First-principles data

* La₂CoPt₃Ge₄ (C222), gold-on-platinum substitution (Au_{Pt}) (4-fold site), sublattice concentration 1/9: DFT (PBEsol) DOS within ~0.4 eV of EF 0.555 states/eV per atom, spin polarisation near the Fermi level -7.75 %, net magnetic moment of the simulation cell (spin only) 3.989 μB, max. atomic spin moment ms 1.169 μB
* LaRuGe (P4/nmm): HISS calculated energy band gap 0.00 eV
* TiIrO₄, thin film exposing the (110) face, approximately 9 Å in thickness, {100}-oriented in the parent tetragonal frame, selenium in place of the outermost oxygen: HSE06 hybrid DFT calculated energy band gap 0.00 eV
* GaBPSb (Cm), neutral B vacancy (site 3 of 3), 24-atom cell: rev-vdW-DF2 DOS within ~0.4 eV of EF 0.160 states/eV per atom
* In₃Al₃PAs₅ (P1), neutral arsenic antisite on the indium site (As_{In}) (site 2 of 3), supercell size: 36 atoms, reference: pure elements: HSE06 hybrid DFT (remark: doubtful: it includes the strain energy of another functional's geometry) ΔEf 2.15 eV
* Zr₂GaN (R3m), neutral zirconium vacancy defect (v_{Zr}) (site 1 of 2), 28-atom simulation cell: r2SCAN-L DOS within ~0.4 eV of EF 0.402 states/eV per atom
* NiPtBi3 (P21/m): r2SCAN meta-GGA average volume per atom 23.5 A^3/atom
* PdPtGe(101̄0) slab (P6₃mc), film thickness 14.2 Å: DFT (PBEsol) E_surf 1.86 J m-2
* K₄MnBr₆ (R3̄c), neutral manganese antisite on the bromine site (Mn_{Br}), 44-atom simulation cell: r2SCAN+rVV10 net magnetic moment of the simulation cell (spin only) 24 μB, max. atomic spin moment ms 4.624 μB
* Na2BiSbTe4 (P2/m), Si substituting for Sb, 1 in 4: r2SCAN meta-GGA calculated largest eigenvalue gap in the neighborhood of the Fermi level 0.547 eV, calculated electronic gap between occupied and empty levels 0.129 eV
* SrCaNF(112̄0) slab (R3m), film thickness 10.8 Å: r2SCAN-L (remark: doubtful: it includes the strain energy of another functional's geometry) E_surf 1.06 J m-2
* Hf₄GeC₂S (P6̄m2), neutral hafnium vacancy defect (v_{Hf}) (site 2 of 2), supercell size: 32 atoms, reference: pure elements: HSE06 hybrid DFT (remark: doubtful: it includes the strain energy of another functional's geometry) ΔEf 4.86 eV
* InBr3 (C2/m), sheet, 2 layers: r2SCAN+D3(BJ) cleaving energy 0.18 J m-2
* InGa5Al2As8 (C2): PET-OMat-S (machine-learned potential) formation energy per atom -0.35 eV/atom
* K₂S₂O₅(010) slab (P2₁/m), film thickness 9.2 Å: HISS E_vac − E_CBM 1.83 eV
* SrLaRu₂Ge₂ (P4mm), gallium-on-germanium substitution (Ga_{Ge}) (site 1 of 2), sublattice concentration 1/8: AM05 (remark: doubtful: it includes the strain energy of another functional's geometry) substitution energy 0.55 eV